Simulation summary

## adsorption of N<sub>2</sub>O on Ta-terminated θ-TaN(0001) (bare), intact molecule, surface coverage 1.12 nm^-2
rev-vdW-DF2 results
remark: the surface is metastable, as it has a lower form; at best metastable, as a reacted form is lower in r2SCAN+rVV10
d<sub>min</sub>(N_ads-Ta_surf): 2.10 Å